Calculated properties

SrCaH4 (space group Pmc2_1) was studied in PET-MAD-S 1.6 (machine-learned potential), where its formation energy equals -0.63 eV per atom.

Sn3ZnO4 (space group Cmmm) was studied in GGA-PBEsol, where its formation energy equals -0.92 eV per atom.

TaNiAl2 (space group I-4m2) was studied in SevenNet-l3i5 (machine-learned potential), where its formation energy equals -0.37 eV per atom.

Within MACE-MPA-0 (machine-learned potential), Sn2GeSi (space group R3m) is found to have a formation energy of 0.08 eV per atom.

Within GGA-PBE, CoAgAl4 (space group R-3m) is found to have a formation energy of -0.18 eV per atom.

TaNbTi6Si8 (space group Fmmm) was studied in revPBE, where its formation energy equals -0.45 eV per atom.

MoVS3Te (space group Pm) was studied in PBE+D3(BJ), where its formation energy equals -0.79 eV per atom.

IrCuAl2 (space group P63mc) was studied in GGA-PBEsol, where its formation energy equals -0.53 eV per atom.

Within GGA-PBE, PbSnSTe (space group R3m) (remark: doubtful: it includes the strain energy of another functional's geometry) is found to have a formation energy of -0.37 eV per atom.

A freestanding sheet of LaYTe6 (space group Amm2) (1L) was studied in GGA-PBE (remark: doubtful: it includes the strain energy of another functional's geometry), where its formation energy equals -0.97 eV per atom.

Within GGA-PBEsol, Au3In (space group Pmmn) is found to have a formation energy of -0.14 eV per atom.

Within GGA-PBEsol, ZnCd3S2Se2 (space group Pm) (remark: doubtful: it includes the strain energy of another functional's geometry) is found to have a formation energy of -0.59 eV per atom.

KLiNb2O6 (space group R3) was studied in SevenNet-0 (machine-learned potential), where its formation energy equals -2.45 eV per atom.

PbFCl-type ZrOS was studied in r²SCAN, where its formation energy equals -2.79 eV per atom.

Sn4GeCSi10 (space group Cm) was studied in r²SCAN (remark: doubtful: it includes the strain energy of another functional's geometry), where its formation energy equals 0.30 eV per atom.

HfZrS2Te2 (space group Pm) was studied in r2SCAN+D3(BJ), where its formation energy equals -1.42 eV per atom.

FeCu5PtNi (space group Amm2) was studied in r²SCAN, where its formation energy equals -0.01 eV per atom.

InGaSbBi (space group R3m) was studied in GGA-PBEsol, where its formation energy equals 0.01 eV per atom.

Pt8SiGe3 (space group P4/mmm) was studied in r2SCAN+D3(BJ)-ATM, where its formation energy equals -0.52 eV per atom.

Cd3SeTe2 (space group Imm2) was studied in GGA-PBEsol, where its formation energy equals -0.42 eV per atom.

K2Na2PCl (space group Pmn21) was studied in GGA-PBEsol, where its formation energy equals -0.78 eV per atom.

IrCo2Ag (space group Pmmm) was studied in GGA-PBEsol, where its formation energy equals 0.29 eV per atom.

Within r²SCAN, LiBiO3 (space group R-3c) (remark: doubtful: it includes the strain energy of another functional's geometry) is found to have a formation energy of -1.34 eV per atom.

Within PET-OMat-S (machine-learned potential), In2GaAl2Sb5 (space group R3m) is found to have a formation energy of -0.11 eV per atom.